gaseous GeMeCl2, name: dichloro(methyl)germanium; binary-encounter-Bethe (BEB) theory on Hartree-Fock orbitals with an ωB97M-V threshold (remark: not checked against measurements); total electron impact ionisation cross-section at 10 eV 0.143 Å²; total electron impact ionisation cross-section at 12 eV 0.376 Å²; total electron impact ionisation cross-section at 15 eV 1.68 Å²; total electron impact ionisation cross-section at 20 eV 4.64 Å²; total electron impact ionisation cross-section at 30 eV 8.65 Å²; total electron impact ionisation cross-section at 50 eV 11.7 Å²